DFT results

We ran PET-OMat-S (machine-learned potential) on MgCu4Sn-type MgYNi₄ and found that its lowest optical phonon at the zone centre (negative if imaginary) is 138.9 cm⁻¹.

When monoclinic Hf₂ZnN in No. 12 is calculated with HSE06, the volume is 16 Å³/atom.

When orthorhombic Hf₂ZrTiO₈ in No. 35 is calculated with HSEsol, the calculated band gap is 4.4 eV.

When cubic Ga₃Ge in No. 225 is calculated with SCAN+rVV10, the calculated band gap is 0.0 eV.

We ran PBEsol on hexagonal Ti₂RhC in No. 194 and found that its bulk modulus is 212 GPa.

We ran PBEsol on CsCuClBr in Cmcm and found that its calculated band gap is 1.6 eV.

We ran rVV10 on orthorhombic CaO₄Br₂ in No. 68 (remark: without LO-TO splitting) and found that its top optical phonon is 681 cm-1.

When tetragonal Cs₂NiO₂ in No. 139 is calculated with PBEsol, the largest spin moment on one atom is 1.200 μB.